DFT results

1. rhombohedral calcium orthotellurate (Ca3TeO6) (R-3): r2SCAN bulk modulus B 117 GPa
2. TiGa3 (Pm-3m), on the lattice of TiAl3: r2SCAN bulk modulus B 104 GPa
3. cubic PdAgZnTl (F-43m): HSE06 bulk modulus B 92 GPa
4. trigonal RbNaPb2Bi2 (P3m1): PBEsol bulk modulus B 20 GPa